DFT results

HSE06-D3(BJ)//r²SCAN+rVV10 with a ωB97M-V cluster correction gives the etch step (*O)SiF3 + H2O(g) → *OH + SiF3(OH)(g) (H2O breaking the last Si-O back bond; once the site has reacted with 1 HF) on a-SiO2 with F at an areal density of 4.1 × 10¹⁴ cm⁻² (Si site, reactant r(Si-F) = 1.56, 1.57, 1.57 Å and r(Si-O) = 1.61 Å, rupture of the 1.61 Å bond, A_cell = 1.45 nm²) (remark: not checked against measurements; one patch of a glass that a learned potential made; one site of one small amorphous model; the surface is metastable, as it has a lower form) an E_ads of the reactant (negative if bound) of -0.30 eV, a net energy change from isolated reactants to isolated products of 0.12 eV, an energy of reaction from infinitely separated reactants to surface-bound products prior to desorption of -0.52 eV and a desorption energy E_des of the volatile product of 0.65 eV. RPBE on r²SCAN geometries predicts that 1/3[1-100](0001) slip in hexagonal Cd (P63/mmc) (remark: not checked against measurements) has a γ_us (normal relaxation only) of 25.3 mJ/m² and a generalised stacking fault energy at complete slip, with relaxation restricted to the normal direction of 22.2 mJ/m².